Calculated properties

RbPbYCl6 in P-31c, No. 163 | r2SCAN+rVV10 | formation energy: -2.19 eV per atom
Cs9AlO4 in I4/mcm | r2SCAN+rVV10 | formation energy: -1.38 eV per atom